Compound, Symmetry, Case, Theory, Isotropic component of the boron-11 hyperfine interaction [MHz], b(¹¹B) (A∥ = a + 2b) [MHz], ¹¹B quadrupolar coupling constant C_Q [MHz], net unpaired spin inside the atomic Voronoi polyhedron [electrons]
h-boron nitride, P6_3/mmc, "vacancy on the nitrogen sublattice complexed with a silicon-for-boron substitution (V_N–Si_B), at the measured lattice, charge +1, spin 1/2, about C2 symmetry, nucleus: B with 3 N at 1.42 to 1.45 Å, 2.48 Å from the atom with the most spin, mean of 2 alike", DD-PBE0 on HSE06 geometries, 7.53, 1.17, 3.83, 0.005